First-principles data

Crystal & Case & Functional & Remark & C_Q (e²qQ/h) of ¹⁷O [MHz] \\
\hline
non-crystalline InGaZnO$_4$ formed by cooling at 270 kelvin per picosecond & O atom (bonded to 1 In, 1 Ga and 1 Zn at 1.84 to 2.14 Å), quenched structure 4, no defects & LAK on r2SCAN geometries & such values missed their lab check; a learned potential made the glass & 3.79 \\